We ran r2SCAN meta-GGA on VCrP2 in P-3m1 and found that its worst-axis ρ0λ is 62.8 ×10⁻¹⁶ Ω m².